First-principles data

HSE06 gives silicon incorporated on the hafnium sublattice (SiHf) in monoclinic hafnium oxide (charge +1, spin 1/2, about C1 symmetry, nucleus: O with 3 Hf at 2.07 to 2.15 Å, 4.2 Å from the atom with the most spin) a ¹⁷O HFC principal value Aii (lowest in magnitude) of -2.00 MHz, an intermediate-magnitude principal value of the ¹⁷O hyperfine tensor of -2.09 MHz, a principal component of A(¹⁷O) with the largest absolute value of -8.36 MHz and an A_iso^core(¹⁷O) of 1.53 MHz.
HSE06 gives the complex formed by a native oxygen interstitial and tin incorporated on the silicon sublattice (O_i–Sn_Si) in α-quartz silica (P3221, trigonal) (charge +2, spin 1, about C1 symmetry, nucleus: O with 2 Si at 1.57 to 1.65 Å, 3.43 Å from the atom with the most spin) a ¹⁷O HFC principal value Aii (lowest in magnitude) of -2.12 MHz, an intermediate-magnitude principal value of the ¹⁷O hyperfine tensor of -2.31 MHz, a principal component of A(¹⁷O) with the largest absolute value of -7.07 MHz and an A_iso^core(¹⁷O) of 1.09 MHz.
HSE06 gives nitrogen incorporated on the oxygen sublattice (NO) in theta-alumina (C2/m, monoclinic) (charge 0, spin 1/2, on the O site with 3 Al at a mean 1.79 Å, about Cs symmetry, nucleus: O with 3 Al at 1.76 to 1.88 Å, 2.9 Å from the atom with the most spin) a ¹⁷O HFC principal value Aii (lowest in magnitude) of -0.06 MHz, an intermediate-magnitude principal value of the ¹⁷O hyperfine tensor of -0.08 MHz, a principal component of A(¹⁷O) with the largest absolute value of -11.2 MHz and an A_iso^core(¹⁷O) of 2.80 MHz.